Computed values

HfO2-SiO2-La2O3-TiO2 glass (molar ratio 57.1:25.4:5.8:11.6) by r2SCAN+rVV10 (remark: a learned potential made the glass) -> κ_min (Cahill-Pohl, 300 K) 0.88 W/(m·K), κ_min (Cahill-Pohl, high-T limit) 0.97 W/(m·K), longitudinal elastic wave speed 4.70 km s⁻¹, shear-wave velocity V_S 2.50 km s⁻¹
amorphous Ti59Al18Zr18Si5 oxide by r2SCAN+rVV10 (remark: a learned potential made the glass) -> κ_min (Cahill-Pohl, 300 K) 1.2 W/(m·K), κ_min (Cahill-Pohl, high-T limit) 1.4 W/(m·K), longitudinal elastic wave speed 6.43 km s⁻¹, shear-wave velocity V_S 3.37 km s⁻¹
amorphous Fe88B7P5 by DFT-r2SCAN (remark: a learned potential made the glass) -> material density 7.390 g/cm3, average atomic coordination 12.415, bond length (mean) 2.545 angstrom, formation energy 0.052 eV/atom
amorphous Ti38Nb29Si17Al16 oxide by r2SCAN+rVV10 (remark: a learned potential made the glass) -> harmonic phonon specific heat at 100 K 0.228 J/(g K), harmonic phonon specific heat at 150 K 0.359 J/(g K), harmonic phonon specific heat at 200 K 0.464 J/(g K), harmonic phonon specific heat at 250 K 0.546 J/(g K), harmonic phonon specific heat at room temperature 0.609 J/(g K), harmonic phonon specific heat at 400 K 0.696 J/(g K)
amorphous In46Sn31Si17Ge6 oxide by r2SCAN+rVV10 (remark: a learned potential made the glass; this method failed its lab check; its conductivities tend to be low) -> Allen-Feldman thermal conductivity at 600 K 0.744 W/(m·K)
amorphous Zr69Ca19B7P5 by DFT-r2SCAN (remark: a learned potential made the glass; the alloy has partly unmixed; this method failed its lab check) -> thermal conductivity at room temperature 3.97 W/(m·K), thermal conductivity due to electrons at room temperature 3.49 W/(m·K), phononic thermal conductivity k_ph at room temperature 0.48 W/(m·K)
Te89Sb11 glass by r2SCAN+rVV10 (remark: a learned potential made the glass) -> material density 5.867 g/cm3, elastic modulus (E) 20.311 GPa, average atomic coordination 2.369, bond length (mean) 2.875 angstrom, formation energy 0.094 eV/atom
Bi2O3-Ga2O3-TeO2 glass (molar ratio 40.4:35.1:24.6) by r2SCAN+rVV10 (remark: a learned potential made the glass; this method failed its lab check; its conductivities tend to be low) -> Allen-Feldman thermal conductivity at 600 K 0.544 W/(m·K)
Ge33.33O66.67 glass, holes trapped by the film itself by DFT-HSE06 (remark: this method missed its lab check; a learned potential made the glass; only 2 of 6 sites gave a value) -> 1σ site-to-site variation in the vertical trap level above E_V, charge state change +2 to +1 0.07 eV
amorphous Zn62In24Ga14 oxide by r2SCAN+rVV10 (remark: a learned potential made the glass) -> harmonic phonon specific heat at 100 K 0.211 J/(g K), harmonic phonon specific heat at 150 K 0.300 J/(g K), harmonic phonon specific heat at 200 K 0.367 J/(g K), harmonic phonon specific heat at 250 K 0.415 J/(g K), harmonic phonon specific heat at room temperature 0.449 J/(g K), harmonic phonon specific heat at 400 K 0.491 J/(g K)
SiO2-Al2O3-Ta2O5 glass (molar ratio 84.4:11.6:4) by DFT-r2SCAN (remark: a learned potential made the glass) -> formation energy -2.938 eV/atom
TiO2-Al2O3 glass (molar ratio 83:17) by r2SCAN+rVV10 (remark: a learned potential made the glass) -> mean Z*_Al 3.29 e, mean Z*_O -2.40 e, mean Z*_Ti 4.93 e
amorphous La2Si2O7, N on O's site, mean over sites, Fermi level at the valence band's top, against N2 molecules and O2 molecules by DFT-HSE06 (remark: this method failed its lab check; a learned potential made the glass) -> ΔH_f of the defect, charge state +1 3.63 eV, ΔH_f of the defect, charge state 0 5.49 eV, ΔH_f of the defect, charge state -1 7.60 eV
amorphous Sn65Al26Mg9 oxide by r2SCAN+rVV10 (remark: a learned potential made the glass) -> κ_min (Cahill-Pohl, 300 K) 1.1 W/(m·K), κ_min (Cahill-Pohl, high-T limit) 1.3 W/(m·K), longitudinal elastic wave speed 5.85 km s⁻¹, shear-wave velocity V_S 3.11 km s⁻¹
ZrO2-Al2O3 glass (molar ratio 80.2:19.8) by r2SCAN+rVV10 (remark: a learned potential made the glass; this method failed its lab check; its conductivities tend to be low) -> Allen–Feldman thermal conductivity κ_AF at room temperature 1.06 W/(m·K), thermal diffusivity coefficient at room temperature 0.424 mm²/s
amorphous Ge40Se60 by r2SCAN+rVV10 (remark: a learned potential made the glass; this method failed its lab check; its conductivities tend to be low) -> Allen-Feldman thermal conductivity at 600 K 0.181 W/(m·K)
As45Se30Ge25 glass by r2SCAN+rVV10 (remark: a learned potential made the glass; this method failed its lab check; its conductivities tend to be low) -> Allen-Feldman thermal conductivity at 600 K 0.187 W/(m·K)
amorphous Ni57.5Nb42.5 by DFT-r2SCAN (remark: a learned potential made the glass; this method failed its lab check) -> total thermal conductivity at 100 K 2.25 W/(m·K), total thermal conductivity at 150 K 3.19 W/(m·K), total thermal conductivity at 200 K 4.06 W/(m·K), total thermal conductivity at 250 K 4.91 W/(m·K), total thermal conductivity at 400 K 7.47 W/(m·K), total thermal conductivity at 500 K 9.19 W/(m·K)
Fe47Co33B20 glass by DFT-r2SCAN (remark: a learned potential made the glass) -> material density 7.729 g/cm3, average atomic coordination 12.275, bond length (mean) 2.454 angstrom, formation energy 0.011 eV/atom
C66H26Si8 glass (2.274 g/cc) by r2SCAN+rVV10 (remark: a learned potential made the glass; this method failed its lab check; its conductivities tend to be low) -> Allen-Feldman thermal conductivity at 600 K 1.58 W/(m·K)
amorphous AlHfON (21.3 at.% Al, 16.1 at.% Hf, 59.5 at.% O and 3.1 at.% N) by r2SCAN+rVV10 (remark: a learned potential made the glass) -> harmonic phonon specific heat at 100 K 0.136 J/(g K), harmonic phonon specific heat at 150 K 0.218 J/(g K), harmonic phonon specific heat at 200 K 0.290 J/(g K), harmonic phonon specific heat at 250 K 0.346 J/(g K), harmonic phonon specific heat at room temperature 0.390 J/(g K), harmonic phonon specific heat at 400 K 0.448 J/(g K)
amorphous Hf59Nb23Al18 oxide by r2SCAN+rVV10 (remark: a learned potential made the glass) -> harmonic phonon specific heat at 100 K 0.133 J/(g K), harmonic phonon specific heat at 150 K 0.204 J/(g K), harmonic phonon specific heat at 200 K 0.261 J/(g K), harmonic phonon specific heat at 250 K 0.305 J/(g K), harmonic phonon specific heat at room temperature 0.338 J/(g K), harmonic phonon specific heat at 400 K 0.381 J/(g K)
Si0.9Mg0.1O1.27N0.42 glass by r2SCAN+rVV10 (remark: a learned potential made the glass) -> electronic dielectric constant 2.59, static dielectric constant κ 5.27
amorphous Sn79Si21 oxide by r2SCAN+rVV10 (remark: a learned potential made the glass) -> harmonic phonon specific heat at 500 K 0.493 J/(g K), harmonic phonon specific heat at 600 K 0.513 J/(g K)